{"formula": "wurtzite GaN", "sg": "P63mc", "case": "Ca on Ga's site next to a vacancy of Ga, net spin 2 μB at charge -2 and 1 μB at charge -3", "xc": "HSE06 + one-dimensional multiphonon theory", "remark": "one charge is never the lowest (negative U); the pair isn't bound at some charges; from an extrapolated curve; depends on where the coupling is taken; such values missed their lab check badly, and real capture can be far faster", "electron capture cross-section σ_n at room temperature via direct multiphonon emission, defect charge q = -2 before capture [cm²]": 4.2e-23, "electron capture cross-section σ_n at 150 K via direct multiphonon emission, defect charge q = -2 before capture [cm²]": 3.1e-24, "electron capture cross-section σ_n at 450 K via direct multiphonon emission, defect charge q = -2 before capture [cm²]": 1.7e-22, "electron capture coefficient C_n at room temperature by direct multiphonon capture, initial charge state -2 [cm³/s]": 1.1e-15, "thermal activation energy of σ_n near 300 K, electron capture at q = -2 [eV]": 0.09}
{"formula": "MgO", "sg": "Fm-3m", "case": "vacancy of Mg, net spin 2 μB at charge 0 and 1 μB at charge -1", "xc": "DD-r²SCAN + one-dimensional multiphonon theory with HSE06 coupling", "remark": "from an extrapolated curve; near or past the s-wave limit, so it only shows fast capture; such values missed their lab check badly, and real capture can be far faster", "hole trapping cross-section at room temperature, direct multiphonon mechanism, trap charge -1 before capture [cm²]": 1.9e-13}
{"formula": "zinc-blende GaP", "sg": "F-43m", "case": "As on Ga's site, net spin 0 μB at charge +2 and 1 μB at charge +1", "xc": "DD-r²SCAN + one-dimensional multiphonon theory with HSE06 coupling", "remark": "the same atoms are lower as another defect; other routes probably dominate; depends on where the coupling is taken; such values missed their lab check badly, and real capture can be far faster", "hole trapping cross-section at room temperature, direct multiphonon mechanism, trap charge +1 before capture [cm²]": 3.3e-21}
{"formula": "3C-SiC", "sg": "#216", "case": "carbon vacancy, net spin moment: 1 μB for charge +1, 0 μB for charge 0", "xc": "HSE06 + one-dimensional multiphonon theory", "remark": "other routes probably dominate; depends on where the coupling is taken; such values missed their lab check badly, and real capture can be far faster", "electron capture cross-section σ_n at room temperature via direct multiphonon emission, defect charge q = +1 before capture [cm²]": 2.8e-19, "electron capture cross-section σ_n at 150 K via direct multiphonon emission, defect charge q = +1 before capture [cm²]": 5.4e-19, "electron capture cross-section σ_n at 450 K via direct multiphonon emission, defect charge q = +1 before capture [cm²]": 1.8e-19, "electron capture coefficient C_n at room temperature by direct multiphonon capture, initial charge state +1 [cm³/s]": 5.8e-12, "thermal activation energy of σ_n near 300 K, electron capture at q = +1 [eV]": -0.03}
{"formula": "cubic In2O3", "case": "substitutional nitrogen on the oxygen site complexed with an oxygen vacancy, M_tot = 1 μ_B at q = +2, M_tot = 0 μ_B at q = +1, metastable state at q = +2", "xc": "DD-r²SCAN + one-dimensional multiphonon theory with HSE06 coupling", "remark": "one charge is never the lowest (negative U); other routes probably dominate; such values missed their lab check badly, and real capture can be far faster", "electron capture cross-section σ_n at room temperature via direct multiphonon emission, defect charge q = +2 before capture [cm²]": 5.8e-17}
{"formula": "monoclinic ZrO2", "sg": "#14", "case": "substitutional carbon on the oxygen site, O site with Zr coordination number 3 and average bond distance 2.09 Å, supercell moment 2 μB for charge +2, 1 μB for charge +1, metastable atomic arrangement for charge +1", "xc": "HISS + one-dimensional multiphonon theory with HSE06 coupling", "remark": "one charge is never the lowest (negative U); the spin is unsure; from an extrapolated curve; other routes probably dominate; such values missed their lab check badly, and real capture can be far faster", "electron capture cross-section σ_n at room temperature via direct multiphonon emission, defect charge q = +2 before capture [cm²]": 1.4e-18}
{"formula": "Ge", "case": "phosphorus substitutional complexed with a phosphorus substitutional, net spin moment: 0 μB for charge +2, 1 μB for charge +1", "xc": "DD-r²SCAN + one-dimensional multiphonon theory with HSE06 coupling", "remark": "the pair isn't bound at some charges; from an extrapolated curve; such values missed their lab check badly, and real capture can be far faster", "electron capture cross-section σ_n at room temperature via direct multiphonon emission, defect charge q = +2 before capture [cm²]": 1.9e-14}
{"formula": "wurtzite AlN", "sg": "P63mc", "case": "interstitial O, net spin 0 μB at charge 0 and 1 μB at charge -1", "xc": "HISS + one-dimensional multiphonon theory with HSE06 coupling", "remark": "one charge is never the lowest (negative U); the carrier changes its orbital on the way; one vibration describes it poorly; from an extrapolated curve; such values missed their lab check badly, and real capture can be far faster", "electron capture cross-section σ_n at room temperature via direct multiphonon emission, defect charge q = 0 before capture [cm²]": 1e-23}
{"formula": "Si", "case": "gold substitutional complexed with a carbon interstitial defect, net spin moment: 1 μB for charge 0, 0 μB for charge -1", "xc": "DD-r²SCAN + one-dimensional multiphonon theory with HSE06 coupling", "remark": "the spin is unsure; the same atoms are lower as another defect; may be a broken-symmetry spin state; from an extrapolated curve; other routes probably dominate; such values missed their lab check badly, and real capture can be far faster", "electron capture cross-section σ_n at room temperature via direct multiphonon emission, defect charge q = 0 before capture [cm²]": 6.6e-24}
{"formula": "HfZrO4", "sg": "Pc", "case": "C on O's site, on the O site with 2 Hf + 2 Zr neighbours at a mean 2.19 Å, net spin 0 μB at charge +2 and 1 μB at charge +1, in a metastable form at charge +1", "xc": "HISS + one-dimensional multiphonon theory with HSE06 coupling", "remark": "it has rearranged away from the named sites; one charge is never the lowest (negative U); from an extrapolated curve; near or past the s-wave limit, so it only shows fast capture; such values missed their lab check badly, and real capture can be far faster", "electron capture cross-section σ_n at room temperature via direct multiphonon emission, defect charge q = +2 before capture [cm²]": 1.7e-13}
{"formula": "monoclinic ZnGaInO4", "sg": "#10", "case": "substitutional magnesium on the zinc site complexed with a zinc vacancy, cation-ordered structure, total magnetic moment 1 μB for q = -1 and 0 μB for q = -2", "xc": "HISS + one-dimensional multiphonon theory with HSE06 coupling", "remark": "one charge is never the lowest (negative U); the carrier changes its orbital on the way; such values missed their lab check badly, and real capture can be far faster", "electron capture cross-section σ_n at room temperature via direct multiphonon emission, defect charge q = -1 before capture [cm²]": 2.5e-19}
{"formula": "wurtzite ZnO", "sg": "P63mc", "case": "Mg on Zn's site next to a vacancy of O, net spin 1 μB at charge +1 and 0 μB at charge 0", "xc": "r²SCAN + one-dimensional multiphonon theory with HSE06 coupling", "remark": "one charge is never the lowest (negative U); the pair isn't bound at some charges; near or past the s-wave limit, so it only shows fast capture; such values missed their lab check badly, and real capture can be far faster", "electron capture cross-section σ_n at room temperature via direct multiphonon emission, defect charge q = +1 before capture [cm²]": 1.8e-12}